Formula; Symmetry; Functional; Remark; Mixing energy relative to Al₃PAs₂ and Ga₃PAs₂ in the Immm structure [meV/atom]
Ga₅AlP₂As₄; #12; PBEsol; doubtful: the cell and its end members may not have kept one structure; 5.562